Q: What does HSE06 give for a Hf atom (bonded to 7 O at 2.04 to 2.48 Å; 2.5 Å from the defect's centre; 1.5 Å into the monoclinic HfO2 from the interface) at an O vacancy (charge +2; 0.2 Å into the monoclinic HfO2 from the interface) in a stack of monoclinic HfO<sub>2</sub>(001) slab supported on non-crystalline SiO<sub>2</sub> (remark: one small model of the interface; includes a wider rearrangement of the stack; atoms move off their sites; the defect has rebonded away from its first site; not converged with the cell's size)?
A: The ground-state Hf partial charge from intrinsic atomic orbitals is 1.59 e.